Computed values

compound & symmetry & theory & result \\
\hline
orthorhombic nickel monoboride & Pnma & PET-OMat-S (machine-learned potential) & G_VRH 105.4 GPa; Young's modulus E in the Hill approximation 277.8 GPa; polycrystalline Poisson's ratio ν (Hill average) 0.318; vL (polycrystal) 7.423 km s⁻¹; isotropic aggregate VS 3.833 km s⁻¹; Debye temperature ΘD from the average sound velocity 637.6 K \\
monoclinic GaCuV2 & P21/m & MACE-MPA-0 (machine-learned potential) & G_VRH 48.89 GPa; Young's modulus E in the Hill approximation 130.4 GPa; polycrystalline Poisson's ratio ν (Hill average) 0.334; vL (polycrystal) 5.174 km s⁻¹; isotropic aggregate VS 2.586 km s⁻¹; Debye temperature ΘD from the average sound velocity 364.1 K \\
orthorhombic Pt2Pd2CoFe5 & Pmm2 & EAM (force field) & G_VRH 50.61 GPa; Young's modulus E in the Hill approximation 138.5 GPa; frequency of the highest optical mode at Γ in the computed cell 259.1 1/cm; mixing energy relative to Fe5CoPt4 and Fe5CoPd4 in the Pmmm structure 11.99 meV per atom; polycrystalline Poisson's ratio ν (Hill average) 0.369; vL (polycrystal) 4.449 km s⁻¹ \\
triclinic Ti3TaNb2Hf2C8 & P1 & MACE-MPA-0 (machine-learned potential) & G_VRH 200.6 GPa; Young's modulus E in the Hill approximation 488.1 GPa; frequency of the highest optical mode at Γ in the computed cell 720.4 1/cm; mixing energy relative to HfNbTi2C4 and HfNbTa2C4 in the C2/m structure -12.64 meV per atom; polycrystalline Poisson's ratio ν (Hill average) 0.216; vL (polycrystal) 7.884 km s⁻¹ \\